Simulation summary

Within r2SCAN, Sb diffusion along the (10-12)[1-210] symmetric tilt grain boundary in hcp Ru (remark: this method missed its lab check) is found to have a diffusion barrier of the Sb_RuV_Ru pair along [1-210] of 2.57 eV and a diffusion barrier of the Sb_RuV_Ru pair along [10-1-1] of 3.04 eV.